First-principles data

According to MS2, Mn$_{3}$Se$_{4}$ (space group No. 227) has a density of states N(E) averaged over approximately E$_{F}$ ± 0.4 eV of 0.417 states/eV per atom, a spin polarisation near the Fermi level of 85.00 % and a largest local spin magnetic moment μ$_{spin}$ of 4.215 Bohr magnetons.